Computed values

Calculations on RbSr₅Cr₈P₈ [Cm] with r2SCAN+rVV10 yield a maximum local magnetic moment of 2.87 Bohr magnetons, a saturation magnetisation μ_0M_s of 0.00 T, an absolute value of the spin polarization at EF of 0.00 % and a FM stabilisation energy against the most favourable competing order of -187 meV per magnetic atom.